DFT results

Calculations on Pd2P2O7 [C2/m] with DFT (r2SCAN) yield a first-neighbor distance r(P–O) of 1.51 Å and a first-neighbor distance r(Pd–O) of 1.99 Å. Calculations on Cu6 O8 Ta1 [I422, tetragonal] with DFT (r2SCAN) yield a first-neighbor distance r(Cu–O) of 1.93 Å and a first-neighbor distance r(Ta–O) of 2.13 Å. Calculations on AgBi(SO4)2 [R-3] with DFT (r2SCAN) yield a first-neighbor distance r(S–O) of 1.44 Å, a first-neighbor distance r(Bi–O) of 2.38 Å and a first-neighbor distance r(Ag–O) of 2.78 Å. With DFT (r2SCAN), we obtain for Co4 Pd1 Zr1 [F-43m, cubic] a smallest cobalt–cobalt separation d_min of 2.40 Å, a first-neighbor distance r(Co–Pd) of 2.82 Å and a first-neighbor distance r(Zr–Co) of 2.82 Å. Calculations on Cl14 Cs1 Pu1 [C2, monoclinic] with r²SCAN+rVV10 yield a smallest chlorine–chlorine separation d_min of 2.01 Å, a first-neighbor distance r(Pu–Cl) of 2.48 Å and a first-neighbor distance r(Cs–Cl) of 3.17 Å. With r²SCAN+rVV10, we obtain for Mg1 Rb1 Sn1 Te3 [P21/m, monoclinic] a first-neighbor distance r(Mg–Te) of 2.77 Å, a first-neighbor distance r(Sn–Te) of 2.91 Å and a first-neighbor distance r(Rb–Te) of 3.70 Å. Calculations on Na10 Sn12 Sr1 [I-43m, cubic] with DFT (r2SCAN) yield a smallest tin–tin separation d_min of 2.92 Å, a first-neighbor distance r(Na–Sn) of 3.22 Å and a first-neighbor distance r(Sr–Sn) of 3.47 Å. With r²SCAN+U, we obtain for Ca1 F6 Ni1 Tl2 [Fm-3m, cubic] a first-neighbor distance r(Ni–F) of 2.02 Å, a first-neighbor distance r(Ca–F) of 2.24 Å and a first-neighbor distance r(Tl–F) of 3.01 Å. Calculations on spinel magnesium thioaluminate with DFT (r2SCAN) yield a first-neighbor distance r(Mg–S) of 2.41 Å and a first-neighbor distance r(Al–S) of 2.43 Å. Calculations on Au1 Ni2 Pt1 [Pmmm, orthorhombic] with DFT (r2SCAN) yield a smallest nickel–nickel separation d_min of 2.56 Å, a first-neighbor distance r(Ni–Pt) of 2.60 Å and a first-neighbor distance r(Ni–Au) of 2.70 Å. Calculations on Cl12 Ti2 Tl5 [C2, monoclinic] with r²SCAN+U+rVV10 yield a first-neighbor distance r(Ti–Cl) of 2.29 Å and a first-neighbor distance r(Tl–Cl) of 3.00 Å. With r²SCAN+rVV10, we obtain for Pm1 Pr1 S4 Tl2 [P2/m, monoclinic] a first-neighbor distance r(Pm–S) of 2.83 Å, a first-neighbor distance r(Pr–S) of 2.86 Å and a first-neighbor distance r(Tl–S) of 3.22 Å. Calculations on Cl8 Mn1 Sr2 Tl1 [P2/m, monoclinic] with r²SCAN+U+rVV10 yield a first-neighbor distance r(Mn–Cl) of 2.31 Å, a first-neighbor distance r(Sr–Cl) of 2.85 Å and a first-neighbor distance r(Tl–Cl) of 3.00 Å. Calculations on Ca1 Co4 Ge4 La1 [P4/mmm, tetragonal] with DFT (r2SCAN) yield a first-neighbor distance r(Co–Ge) of 2.34 Å, a first-neighbor distance r(Ca–Ge) of 3.18 Å and a first-neighbor distance r(La–Ge) of 3.21 Å. Calculations on Li2 Ni3 O6 [P-1, triclinic] with r²SCAN+U yield a first-neighbor distance r(Ni–O) of 1.87 Å and a first-neighbor distance r(Li–O) of 2.02 Å. Calculations on Na1 Pa3 Rb3 Se8 [R-3m, rhombohedral] with r²SCAN+rVV10 yield a first-neighbor distance r(Pa–Se) of 2.85 Å, a first-neighbor distance r(Na–Se) of 3.02 Å and a first-neighbor distance r(Rb–Se) of 3.40 Å. With DFT (r2SCAN), we obtain for La4YMg [P4/mmm] a first-neighbor distance r(La–Mg) of 3.46 Å, a smallest lanthanum–lanthanum separation d_min of 3.71 Å and a first-neighbor distance r(La–Y) of 3.73 Å. With r²SCAN+rVV10, we obtain for Bi1 Ca3 P1 [P4/mbm, tetragonal] a first-neighbor distance r(Ca–P) of 2.73 Å and a first-neighbor distance r(Ca–Bi) of 3.33 Å. Calculations on LiMg4V3O12 [I-42d] with DFT (r2SCAN) yield a first-neighbor distance r(V–O) of 1.71 Å, a first-neighbor distance r(Mg–O) of 2.01 Å and a first-neighbor distance r(Li–O) of 2.24 Å. Calculations on SrPt4Ga6 [P-6m2] with DFT (r2SCAN) yield a first-neighbor distance r(Pt–Ga) of 2.55 Å and a first-neighbor distance r(Sr–Ga) of 3.23 Å. With DFT (r2SCAN), we obtain for double perovskite Ba2ScSbO6 a first-neighbor distance r(Sb–O) of 2.00 Å, a first-neighbor distance r(Sc–O) of 2.11 Å and a first-neighbor distance r(Ba–O) of 2.91 Å. Calculations on C1 Li2 Mn1 Na1 O7 P1 [P-1, triclinic] with r²SCAN+U yield a first-neighbor distance r(C–O) of 1.27 Å, a first-neighbor distance r(P–O) of 1.52 Å, a first-neighbor distance r(Li–O) of 1.91 Å, a first-neighbor distance r(Mn–O) of 2.08 Å and a first-neighbor distance r(Na–O) of 2.29 Å. With DFT (r2SCAN), we obtain for HfTiCoIn [P4mm] a first-neighbor distance r(Ti–Co) of 2.62 Å, a first-neighbor distance r(Hf–Co) of 2.77 Å and a first-neighbor distance r(Ti–In) of 2.92 Å. With DFT (r2SCAN), we obtain for Ba2 Bi1 O11 P1 V2 [P21/c, monoclinic] a first-neighbor distance r(P–O) of 1.51 Å, a first-neighbor distance r(V–O) of 1.66 Å, a first-neighbor distance r(Bi–O) of 2.27 Å and a first-neighbor distance r(Ba–O) of 2.77 Å. Calculations on Cs3 Mo1 Se3 [C2/m, monoclinic] with r²SCAN+rVV10 yield a smallest molybdenum–molybdenum separation d_min of 2.26 Å, a first-neighbor distance r(Mo–Se) of 2.44 Å and a first-neighbor distance r(Cs–Se) of 3.44 Å. Calculations on Ga3 Hf4 Rh1 [Pmm2, orthorhombic] with DFT (r2SCAN) yield a smallest gallium–gallium separation d_min of 2.50 Å, a first-neighbor distance r(Rh–Ga) of 2.60 Å, a first-neighbor distance r(Hf–Rh) of 2.66 Å and a first-neighbor distance r(Hf–Ga) of 2.75 Å. Calculations on Fe2 N1 Zr6 [P21/c, monoclinic] with DFT (r2SCAN) yield a first-neighbor distance r(Zr–N) of 2.24 Å and a first-neighbor distance r(Zr–Fe) of 2.50 Å. With r²SCAN+U, we obtain for Zn3Co3(AsO4)4 [P21/c] a first-neighbor distance r(As–O) of 1.65 Å, a first-neighbor distance r(Zn–O) of 1.88 Å and a first-neighbor distance r(Co–O) of 1.99 Å. With DFT (r2SCAN), we obtain for La5 P12 Ru19 [P-62m, hexagonal] a first-neighbor distance r(Ru–P) of 2.25 Å, a first-neighbor distance r(La–P) of 3.03 Å and a first-neighbor distance r(La–Ru) of 3.07 Å. Calculations on Ca3 Ir2 Zn9 [Immm, orthorhombic] with DFT (r2SCAN) yield a smallest zinc–zinc separation d_min of 2.51 Å, a first-neighbor distance r(Ir–Zn) of 2.60 Å, a first-neighbor distance r(Ca–Zn) of 2.97 Å and a first-neighbor distance r(Ca–Ir) of 3.02 Å. With r²SCAN+U+rVV10, we obtain for Cu(HSeO3)2·2H2O [P21/c] a first-neighbor distance r(H–O) of 0.98 Å, a first-neighbor distance r(Se–O) of 1.69 Å and a first-neighbor distance r(Cu–O) of 1.93 Å. With DFT (r2SCAN), we obtain for NbAgGa2 [P4/mmm] a first-neighbor distance r(Ag–Ga) of 2.80 Å and a first-neighbor distance r(Nb–Ga) of 2.80 Å.